- Ba5Bi2OSe (P4/mmm): r2SCAN with spin–orbit coupling (remark: The undoped crystal's own electrons and holes change the coefficient by 10 μV/K or more up to 10¹⁸ per cm³ at 600 K and up to 10¹⁹ at 900 K, and the second set's often at heavier doping and lower temperature too. Those values hang on the gap, and on giving electrons and holes the same relaxation time. r2SCAN usually makes a gap too narrow. HSE06 gives these bands a gap of 0.44 eV) intrinsic a-axis conductivity normalised by the relaxation time τ at 300 K 0.0057 ×10¹⁸ per Ω m s, intrinsic a-axis conductivity normalised by the relaxation time τ at 600 K 0.24 ×10¹⁸ per Ω m s, intrinsic a-axis conductivity normalised by the relaxation time τ at 900 K 1.0 ×10¹⁸ per Ω m s, c-axis electrical conductivity per relaxation time σ/τ of the undoped material at 300 K 0.00054 ×10¹⁸ per Ω m s, c-axis electrical conductivity per relaxation time σ/τ of the undoped material at 600 K 0.020 ×10¹⁸ per Ω m s, c-axis electrical conductivity per relaxation time σ/τ of the undoped material at 900 K 0.091 ×10¹⁸ per Ω m s
- AuBS2 (C2/c), conduction electrons: r2SCAN with spin–orbit coupling maximum power factor per unit relaxation time (PF/τ) at 300 K 17 ×10¹⁰ W/(m K² s), maximum power factor per unit relaxation time (PF/τ) at 600 K 37 ×10¹⁰ W/(m K² s), maximum power factor per unit relaxation time (PF/τ) at 900 K 52 ×10¹⁰ W/(m K² s)